Simulation summary

Compound & Functional & Remark & Result \\
\hline
Hg0.1875Mg0.8125S/MgSe on Zn0.625Cd0.375Se(001) & HSE06 + SOC & - & conduction band offset E$_{c}$(MgSe) − E$_{c}$(Hg$_{0.1875}$Mg$_{0.8125}$S) 0.671 eV; valence band offset E$_{v}$(Hg$_{0.1875}$Mg$_{0.8125}$S) − E$_{v}$(MgSe) -0.232 eV; calculated energy gap of Hg$_{0.1875}$Mg$_{0.8125}$S 3.10 eV; calculated energy gap of MgSe 3.54 eV \\
In$_{0.75}$Ga$_{0.25}$As$_{0.8125}$Sb$_{0.1875}$/In$_{0.75}$Al$_{0.25}$As$_{0.75}$Sb$_{0.25}$ heterojunction, coherently strained to (001)-oriented InAs & HSE06 + SOC & - & conduction band offset E$_{c}$(In$_{0.75}$Al$_{0.25}$As$_{0.75}$Sb$_{0.25}$) − E$_{c}$(In$_{0.75}$Ga$_{0.25}$As$_{0.8125}$Sb$_{0.1875}$) 0.298 eV; valence band offset E$_{v}$(In$_{0.75}$Ga$_{0.25}$As$_{0.8125}$Sb$_{0.1875}$) − E$_{v}$(In$_{0.75}$Al$_{0.25}$As$_{0.75}$Sb$_{0.25}$) 0.0919 eV; calculated energy gap of In$_{0.75}$Ga$_{0.25}$As$_{0.8125}$Sb$_{0.1875}$ 0.164 eV; calculated energy gap of In$_{0.75}$Al$_{0.25}$As$_{0.75}$Sb$_{0.25}$ 0.554 eV \\
In$_{0.75}$Al$_{0.1875}$Ga$_{0.0625}$As/AlSb$_{0.75}$As$_{0.25}$ heterojunction, coherently strained to (001)-oriented In$_{0.875}$Al$_{0.125}$As & HSE06 + SOC & - & conduction band offset E$_{c}$(AlSb0.75As0.25) − E$_{c}$(In0.75Al0.1875Ga0.0625As) 1.00 eV; valence band offset E$_{v}$(In0.75Al0.1875Ga0.0625As) − E$_{v}$(AlSb0.75As0.25) -0.179 eV; calculated energy gap of In$_{0.75}$Al$_{0.1875}$Ga$_{0.0625}$As 0.651 eV; calculated energy gap of AlSb0.75As0.25 1.47 eV \\
Ga$_{0.4375}$In$_{0.5625}$As/Al$_{0.625}$Ga$_{0.375}$As$_{0.4375}$Sb$_{0.5625}$ heterojunction, coherently strained to (110)-oriented InP & HSE06 + SOC & - & conduction band offset E$_{c}$(Al0.625Ga0.375As0.4375Sb0.5625) − E$_{c}$(Ga0.4375In0.5625As) 0.995 eV; valence band offset E$_{v}$(Ga0.4375In0.5625As) − E$_{v}$(Al0.625Ga0.375As0.4375Sb0.5625) -0.188 eV; calculated energy gap of Ga0.4375In0.5625As 0.608 eV; calculated energy gap of Al$_{0.625}$Ga$_{0.375}$As$_{0.4375}$Sb$_{0.5625}$ 1.42 eV \\
In$_{0.4375}$Ga$_{0.5625}$As$_{0.375}$Sb$_{0.625}$/Al$_{0.75}$In$_{0.25}$As heterojunction, coherently strained to (001)-oriented In$_{0.625}$Al$_{0.375}$As & HSE06 + SOC & - & conduction band offset E$_{c}$(Al0.75In0.25As) − E$_{c}$(In0.4375Ga0.5625As0.375Sb0.625) 0.444 eV; valence band offset E$_{v}$(In0.4375Ga0.5625As0.375Sb0.625) − E$_{v}$(Al0.75In0.25As) 0.912 eV; calculated energy gap of In$_{0.4375}$Ga$_{0.5625}$As$_{0.375}$Sb$_{0.625}$ 0.328 eV; calculated energy gap of Al0.75In0.25As 1.68 eV \\
In0.125Ga0.875As/In0.5Ga0.5P on In0.125Ga0.875As(001) & HSE06 + SOC & - & conduction band offset E$_{c}$(In$_{0.5}$Ga$_{0.5}$P) − E$_{c}$(In$_{0.125}$Ga$_{0.875}$As) 0.338 eV; valence band offset E$_{v}$(In$_{0.125}$Ga$_{0.875}$As) − E$_{v}$(In$_{0.5}$Ga$_{0.5}$P) 0.447 eV; calculated energy gap of In$_{0.125}$Ga$_{0.875}$As 1.05 eV; calculated energy gap of In$_{0.5}$Ga$_{0.5}$P 1.84 eV \\
Cd$_{0.5}$Zn$_{0.5}$Se/MgSe heterojunction, coherently strained to (001)-oriented InP & HSE06 + SOC & - & conduction band offset E$_{c}$(MgSe) − E$_{c}$(Cd0.5Zn0.5Se) 0.932 eV; valence band offset E$_{v}$(Cd0.5Zn0.5Se) − E$_{v}$(MgSe) 0.841 eV; calculated energy gap of Cd0.5Zn0.5Se 1.75 eV; calculated energy gap of MgSe 3.52 eV \\
In$_{0.0625}$Ga$_{0.9375}$As$_{0.6875}$P$_{0.3125}$/AlP heterojunction, coherently strained to (001)-oriented GaAs & HSE06 + SOC & - & conduction band offset E$_{c}$(AlP) − E$_{c}$(In$_{0.0625}$Ga$_{0.9375}$As$_{0.6875}$P$_{0.3125}$) -0.399 eV; valence band offset E$_{v}$(In$_{0.0625}$Ga$_{0.9375}$As$_{0.6875}$P$_{0.3125}$) − E$_{v}$(AlP) 0.811 eV; calculated energy gap of In$_{0.0625}$Ga$_{0.9375}$As$_{0.6875}$P$_{0.3125}$ 1.47 eV; calculated energy gap of AlP 1.89 eV \\
GaSb/InP0.9375As0.0625 heterojunction, coherently strained to (110)-oriented InP0.9375As0.0625 & HSE06 + SOC & - & conduction band offset E$_{c}$(InP0.9375As0.0625) − E$_{c}$(GaSb) -0.385 eV; valence band offset E$_{v}$(GaSb) − E$_{v}$(InP0.9375As0.0625) 1.27 eV; calculated energy gap of GaSb 0.416 eV; calculated energy gap of InP0.9375As0.0625 1.30 eV \\
GaSb$_{0.375}$As$_{0.625}$/In$_{0.5}$Al$_{0.125}$Ga$_{0.375}$As heterojunction, coherently strained to (001)-oriented In$_{0.375}$Al$_{0.625}$As & HSE06 + SOC & - & conduction band offset E$_{c}$(In0.5Al0.125Ga0.375As) − E$_{c}$(GaSb0.375As0.625) -0.274 eV; valence band offset E$_{v}$(GaSb0.375As0.625) − E$_{v}$(In0.5Al0.125Ga0.375As) 0.382 eV; calculated energy gap of GaSb0.375As0.625 0.766 eV; calculated energy gap of In$_{0.5}$Al$_{0.125}$Ga$_{0.375}$As 0.874 eV \\
β-Al$_{0.5}$In$_{0.25}$Ga$_{1.25}$O$_{3}$/β-Ga$_{0.75}$Al$_{1.25}$O$_{3}$ heterojunction, coherently strained to (010)-oriented β-Ga$_{2}$O$_{3}$ & a dielectric-dependent hybrid + SOC & - & conduction band offset E$_{c}$(β-Ga0.75Al1.25O3) − E$_{c}$(β-Al0.5In0.25Ga1.25O3) 1.04 eV; calculated energy gap of β-Al$_{0.5}$In$_{0.25}$Ga$_{1.25}$O$_{3}$ 5.17 eV; calculated energy gap of β-Ga0.75Al1.25O3 6.37 eV \\
GaSb$_{0.4375}$As$_{0.5625}$/InP heterojunction, coherently strained to (001)-oriented In$_{0.0625}$Ga$_{0.9375}$As & HSE06 + SOC & - & conduction band offset E$_{c}$(InP) − E$_{c}$(GaSb0.4375As0.5625) -0.286 eV; valence band offset E$_{v}$(GaSb0.4375As0.5625) − E$_{v}$(InP) 0.856 eV; calculated energy gap of GaSb0.4375As0.5625 0.855 eV; calculated energy gap of InP 1.42 eV \\
Ge/Ge$_{0.21875}$Si$_{0.78125}$ heterojunction, coherently strained to (001)-oriented Si$_{0.25}$Ge$_{0.75}$ & HSE06 + SOC & - & conduction band offset E$_{c}$(Ge0.21875Si0.78125) − E$_{c}$(Ge) -0.549 eV; valence band offset E$_{v}$(Ge) − E$_{v}$(Ge0.21875Si0.78125) 0.550 eV; calculated energy gap of Ge 0.704 eV; calculated energy gap of Ge0.21875Si0.78125 0.705 eV \\
Al0.0625Ga0.9375As0.5625Sb0.4375/In0.25Al0.5625Ga0.1875As on InP(001) & HSE06 + SOC & - & conduction band offset E$_{c}$(In$_{0.25}$Al$_{0.5625}$Ga$_{0.1875}$As) − E$_{c}$(Al$_{0.0625}$Ga$_{0.9375}$As$_{0.5625}$Sb$_{0.4375}$) 0.160 eV; valence band offset E$_{v}$(Al$_{0.0625}$Ga$_{0.9375}$As$_{0.5625}$Sb$_{0.4375}$) − E$_{v}$(In$_{0.25}$Al$_{0.5625}$Ga$_{0.1875}$As) 0.563 eV; calculated energy gap of Al$_{0.0625}$Ga$_{0.9375}$As$_{0.5625}$Sb$_{0.4375}$ 0.764 eV; calculated energy gap of In$_{0.25}$Al$_{0.5625}$Ga$_{0.1875}$As 1.49 eV \\
CaSnO$_{3}$/AgNbO$_{3}$ heterojunction, coherently strained to (001)-oriented NdScO$_{3}$ & a dielectric-dependent hybrid + SOC & this method failed a lab check: barrier for electrons & conduction band offset E$_{c}$(AgNbO$_{3}$) − E$_{c}$(CaSnO$_{3}$) -0.966 eV \\
Sn0.0625Ge0.9375/Ge0.6875Si0.3125 heterojunction, coherently strained to (001)-oriented Ge0.6875Si0.3125 & HSE06 + SOC & - & conduction band offset E$_{c}$(Ge0.6875Si0.3125) − E$_{c}$(Sn0.0625Ge0.9375) -0.0344 eV; valence band offset E$_{v}$(Sn0.0625Ge0.9375) − E$_{v}$(Ge0.6875Si0.3125) 0.454 eV; calculated energy gap of Sn0.0625Ge0.9375 0.512 eV; calculated energy gap of Ge0.6875Si0.3125 0.931 eV \\